At the PBEsol level, GdNi4As2(100) surface (P42/mnm) (film 10.8 angstroms in thickness) shows an E_vac − EF of 4.62 eV.
At the HSE06 level, Sr8Ag(100) surface (I4/mmm) (film 13.7 angstroms in thickness) shows an E_vac − EF of 2.56 eV.
At the TM level, YTi2Rh2(100) surface (I4/mmm) (film 8.4 angstroms in thickness) shows an E_vac − EF of 3.85 eV.
At the PBEsol level, MgRuNiGa(110) surface (F-43m) (film 6.3 angstroms in thickness) shows an E_vac − EF of 4.41 eV.
At the MS0 level, LaRh2B2N(100) surface (I4/mmm) (film 7.7 angstroms in thickness) shows an E_vac − EF of 3.70 eV.
At the HSE06 level, Sc2ZrZn(110) surface (P4/mmm) (film 9.0 angstroms in thickness) shows an E_vac − EF of 3.37 eV.
At the MS0 level, CsCl-type LaAg(110) surface (film 10.6 angstroms in thickness) shows an E_vac − EF of 2.81 eV.
At the HSE06 level, a (0001)-oriented slab of Co3Pd (thickness ≈ 8 Å, W substituted for the outermost Pd) (remark: doubtful) shows an E_vac − EF of 4.98 eV.
At the mTASK level, Mg3Sc4Cu(110) surface (P4/mmm) (film 11.5 angstroms in thickness) shows an E_vac − EF of 3.07 eV.
At the HSE06 level, TaPt5(010) surface (Cmmm) (film 17.7 angstroms in thickness) shows an E_vac − EF of 4.87 eV.
According to PBEsol, Au3Sn2Ge2(001) surface (C2/m) (film 6.2 angstroms in thickness) has an E_vac − EF of 4.19 eV.
At the r2SCAN+SOC level, Hf2TaC2N(11-20) surface (P3m1) (film 8.0 angstroms in thickness) shows an E_vac − EF of 3.32 eV.
According to r2SCAN+D3(BJ)-ATM, HfTi4MoN6(100) surface (C2/m) (film 9.1 angstroms in thickness) has an E_vac − EF of 3.42 eV.
According to r2SCAN+SOC, InPd4Sb3(010) surface (Imm2) (film 16.8 angstroms in thickness) has an E_vac − EF of 4.88 eV.
At the r2SCAN level, La2Pd2SiAs(11-20) surface (P-6m2) (film 8.6 angstroms in thickness) shows an E_vac − EF of 3.75 eV.
According to PBEsol, a (010)-oriented slab of Ce2Ru2Al (thickness ≈ 10 Å, Lu substituted for the outermost Ce) (remark: doubtful: the cells may differ in a second way, such as a distortion that only some of them made, so their differences needn't come from the stated change) has an E_vac − EF of 3.14 eV.
According to PBEsol, a (110) film of LaYAgCu (about 8 Å thick) has an E_vac − EF of 3.16 eV.
According to PBEsol, W2Co3Ni3(10-10) surface (R32) (film 7.7 angstroms in thickness) has an E_vac − EF of 4.82 eV.
At the r2SCAN level, RuBiO4(001) surface (P21/c) (film 7.3 angstroms in thickness) shows an E_vac − EF of 5.08 eV.
According to r2SCAN, Ti2W3(0001) surface (R-3m) (film 9.1 angstroms in thickness) has an E_vac − EF of 3.52 eV.
At the r2SCAN+SOC level, CrSi2-type NbGe2(0001) surface (film 11.3 angstroms in thickness) shows an E_vac − EF of 4.32 eV.
According to PBEsol, a (11-20) film of Fe6Co (about 10 Å thick ({321} on the underlying cubic axes), with Ru for the outermost Fe) has an E_vac − EF of 4.81 eV.
According to HSE06, BaSrPt(11-20) surface (P3m1) (film 11.0 angstroms in thickness) has an E_vac − EF of 2.43 eV.
According to HISS, HfB(001) surface (Cmcm) (film 11.2 angstroms in thickness) has an E_vac − EF of 3.20 eV.
At the HISS level, LaCu2P2(101) surface (I4/mmm) (film 11.0 angstroms in thickness) shows an E_vac − EF of 5.08 eV.
At the r2SCAN level, the (11-20) surface of YNi2CuGa4 (R-3m) (6.1 Å film) shows an E_vac − EF of 4.37 eV.
At the vdW-DF level, a (100)-oriented slab of Ir4Al (film thickness ~9 Å, {310}-oriented with respect to the parent cubic axes, Co in place of the outermost Ir) shows an E_vac − EF of 4.31 eV.
At the r2SCAN level, a (001)-oriented slab of SrCo4Ge6 (~8 Å thick, indexed on the ordered crystal's axes, outermost Ge replaced by Pb) shows an E_vac − EF of 4.32 eV.
At the r2SCAN+SOC level, the (111) surface of L12 Pt3Sn (Pm-3m) (4.6 Å film) shows an E_vac − EF of 5.07 eV.
At the LDA level, Hf4NO(110) surface (P21/c) (film 9.3 angstroms in thickness) shows an E_vac − EF of 3.43 eV.
According to PBEsol+SOC, Mn3Co5Ni2(110) surface (P4/mmm) (film 3.4 angstroms in thickness) (remark: not the ground state) has an E_vac − EF of 4.60 eV.
According to r2SCAN, MgSnP(100) surface (P4/nmm) (film 8.8 angstroms in thickness) has an E_vac − EF of 3.60 eV.